First-principles data

A (10-11) slab of black dioptase (copper(II) metasilicate) (R-3, No. 148) was studied in r²SCAN+U, where its surface energy σ equals 0.68 J/m2. K3AsS4 (I-43m) (no spin) was studied in HSEsol, where its computed band-gap energy equals 3.23 eV. LiVSi2O6 clinopyroxene (C2/c, No. 15) was studied in r²SCAN+U, where its incompressibility equals 133 GPa. Within r²SCAN0, rhombohedral F48 Ga7 Rh8 Ru1 (R-3, No. 148) is found to have a D_calc of 5.22 g/cc and a decomposition energy ΔE_d (compound minus competing phases) of 11 meV/atom. Within DFT (r2SCAN), monoclinic Ge1 O5 Sr1 Ti1 (P21/c, No. 14) is found to have a self-trapped hole level depth of 2.29 eV and an E_ST(h⁺) of 0.996 eV. Within DFT (r2SCAN), a (10-10)-oriented hexagonal Al1 C3 Hf4 surface (P63/mmc, No. 194) is found to have a vacuum work function of 3.71 eV. Within DFT (r2SCAN), a (011)-oriented orthorhombic Ba2 Cu2 Mg1 surface (Immm, No. 71) (different surface termination) is found to have a vacuum work function of 2.74 eV. La3InO6 (R-3) was studied in the study of doping limits (r²SCAN, against HSE06's band edges), where its p-type doping limit relative to the valence band maximum equals 1.02 eV and its depth of the n-type pinning level below the bottom of the conduction band equals 0.93 eV. Within DFT (r2SCAN), the (110) surface of Ti5Cu3 (P4/mmm) is found to have a surface energy σ of 1.94 J/m2. Within r²SCAN+rVV10, Y4Ga2O (I4/mmm) is found to have an incompressibility of 79 GPa. monoclinic Au2 F8 Zn1 (P21/c, No. 14) was studied in DFT (r2SCAN), where its D_calc equals 6.58 g/cc, its decomposition energy ΔE_d (compound minus competing phases) equals -37 meV/atom and its cohesive energy equals 2.98 eV/atom. Within DFT (r2SCAN), a (11-21)-oriented hexagonal Ca2 Ge3 Zn6 surface (P-62m, No. 189) is found to have a surface energy σ of 0.88 J/m2. Within DFT (r2SCAN), tetragonal La2 Na2 O10 Ti3 (I4/mmm, No. 139) is found to have a D_calc of 4.94 g/cc, a decomposition energy ΔE_d (compound minus competing phases) of 6 meV/atom and a cohesive energy of 6.38 eV/atom. Within G0W0@r²SCAN, cubic Cd3 Se4 Zn1 (P-43m, No. 215) is found to have a computed difference between the direct and fundamental G0W0 band gaps without excitonic effects of 0.00 eV. Y4Ni4Ga (C2/m) was studied in DFT (r2SCAN), where its atomic volume equals 19.2 Å^3/atom. Within r²SCAN+rVV10, orthorhombic Be1 Ge1 N2 (Pna21, No. 33) is found to have a ΔE_f of -0.81 eV/atom. Cd3Re(H2PO3)8·4H2O (P1) was studied in DFT (r2SCAN), where its D_calc equals 3.15 g/cc, its decomposition energy ΔE_d (compound minus competing phases) equals 98 meV/atom and its cohesive energy equals 4.07 eV/atom. tetragonal C2 Ga1 Mn6 Sn1 (P4/mmm, No. 123) was studied in DFT (r2SCAN), where its surface energy for the energetically favored orientation and termination equals 1.00 J/m2 and its work function ϕ of the energetically favoured termination of the easiest-to-form crystal face equals 4.40 eV. orthorhombic Co1 Ni2 Ti1 (Amm2, No. 38) was studied in DFT-PBEsol, where its ΔE_f equals -0.42 eV/atom. Within r²SCAN+rVV10, orthorhombic La3 Ni6 Zn5 (Immm, No. 71) is found to have a D_calc of 7.83 g/cc, a decomposition energy ΔE_d (compound minus competing phases) of 36 meV/atom, a cohesive energy of 3.94 eV/atom and a Fermi-level density of states of 0.58 per eV per atom. Within r²SCAN+rVV10, tetragonal Ag4 Se4 Zr1 (I-42m, No. 121) is found to have a shear elastic modulus of 11 GPa and a Young's modulus of 31 GPa. Within DFT (r2SCAN), rhombohedral O56 Ti7 V16 Zr1 (R-3, No. 148) is found to have a ΔE_f of -2.77 eV/atom. Within r²SCAN+U, triclinic Cu8 Ir8 Li1 O48 Sr15 (P1, No. 1) is found to have a D_calc of 7.01 g/cc, a decomposition energy ΔE_d (compound minus competing phases) of 16 meV/atom and a Fermi-level density of states of 0.12 per eV per atom. Within DFT (r2SCAN), orthorhombic Ba1 Mg1 O2 (Pnma, No. 62) is found to have a shear elastic modulus of 47 GPa and a Young's modulus of 116 GPa. Within DFT-PBEsol, the C interstitial (C(i)) in orthorhombic Si11 Y8 (Imm2, No. 44) is found to have a binding energy of a single interstitial C atom of -1.35 eV, a ΔV on adding one C atom of 4.2 Å^3 and a net spin moment change of the simulation cell after inserting one carbon atom of 0.00 μ_B. Within r²SCAN+U, a neutral Mo vacancy (V(Mo)) in monoclinic La4 Mg1 Mo2 O12 (C2/m, No. 12) is found to have a total magnetic moment difference (cell with one vacancy minus perfect cell) of 0.00 μ_B. Within r²SCAN+rVV10, the (30-1) surface of Bi2(SeO3)2(SeO4) (C2/c) is found to have a surface energy σ of 0.49 J/m2. a (210)-oriented cubic Ag4 O4 S1 Te1 surface (P213, No. 198) was studied in DFT (r2SCAN), where its surface energy σ equals 0.42 J/m2. A dilute Hf dopant in alpha-titanium was studied in DFT (r2SCAN), where its solution energy of Hf on the Ti site equals 0.16 eV, its ΔH_sol(Hf on Ti site) at saturation equals 0.21 eV and its change in supercell volume on replacing one titanium atom with hafnium equals 5.2 Å^3. Within DFT (r2SCAN), a (110)-oriented tetragonal Al5 Co1 Fe4 surface (P4/mmm, No. 123) is found to have a surface energy σ of 2.17 J/m2. Within DFT-PBEsol, eta2-CuAl is found to have a magnetic moment of 0.00 μB/atom. Within an optimally tuned hybrid with spin-orbit coupling, MgZnSe2 (P-4m2) is found to have a computed band-gap energy of 3.65 eV.